Mg on Sn's site in rutile SnO2 (P42/mnm) (charge 0, spin 1, about C2v symmetry, nucleus: Sn with 6 O at 2.01 to 2.15 Å, 2.15 Å from the atom with the most spin, mean of 2 alike) was studied in HSE06 hybrid DFT (remark: the isotropic part lacks core polarization), where its isotropic ¹¹⁹Sn hyperfine coupling a equals 72.0 MHz and its axial ¹¹⁹Sn hyperfine coupling b (A∥ = a + 2b) equals 2.81 MHz.